First-principles data

Compound & Symmetry & Functional & R at λ = 450 nm [%] & R at λ = 550 nm [%] & R at λ = 633 nm [%] & R at λ = 650 nm [%] \\
\hline
Ca₃Cd₂Tl & No. 65 & r2SCAN meta-GGA & 58 & 55 & 60 & 61 \\
BaPd₂Al₉ & No. 191 & r2SCAN meta-GGA & 66 & 64 & 66 & 65 \\
Fe5RhIr2 & I4/mmm & r2SCAN meta-GGA & 54 & 53 & 52 & 52 \\
Ba₃InGa₄ & No. 12 & r2SCAN meta-GGA & 43 & 47 & 51 & 52 \\